InGaZnO4 (amorphous), O atom (bonded to 1 In and 2 Ga; 2.80 Å from the defect) at an O vacancy (charge 0; the missing O was bonded to 2 Ga and 1 Zn; nearest metals Ga at 1.6 Å, Ga at 1.6 Å, Zn at 2.0 Å, Zn at 3.8 Å and In at 3.8 Å) / r²SCAN (remark: such values missed their lab check; a learned potential made the glass) / quadrupole coupling C_Q of ¹⁷O: 6.34 MHz / field-gradient asymmetry η: 0.34